Computed values

| crystal | system | functional | remark | largest overall uphill energy for the domain wall to get past the defect, easier of the two directions [eV] | overall energy barrier for the domain wall to pass the defect, harder direction [eV] |
|---|---|---|---|---|---|
| Ti in place of Hf at the 180° domain wall on (010) in polar orthorhombic (Pca21) Hf0.5Zr0.5O2 | with the tetragonal pattern kept and the polar layers in register, cations ordered in planes that alternate along c, charge 0, defect at (0, 0, 0) of the non-polar parent's cell, one defect per 53 Å² of wall, wall moving with oxygen staying in its cation tetrahedron | LDA on r2SCAN+rVV10 geometries | not checked against measurements | 0.221 | 0.223 |
| 180° domain wall on (010) in ferroelectric orthorhombic Pca2_1 HfO2 with Si substituted for Hf at the wall | tetragonal pattern retained, polar layers in registry, +1% biaxial strain perpendicular to the polar axis, charge state 0, defect at fractional (0, 0, 0) of the non-polar parent, 53 Å² of wall area per defect, wall motion with oxygen remaining inside its cation tetrahedron | LDA on r2SCAN+rVV10 geometries | not checked against measurements; the wall slides freely from some places | 1.073 | 1.074 |